r2SCAN with semicore states gives an O atom (bonded to 1 Ga and 3 Zn at 1.92 to 2.13 Å) in a-InGaZnO4 (cooling rate 270 K/ps) (defect-free, quenched sample 5) (remark: such values missed their lab check; a learned potential made the glass) a ¹⁷O QCC (C_Q) of 1.23 MHz.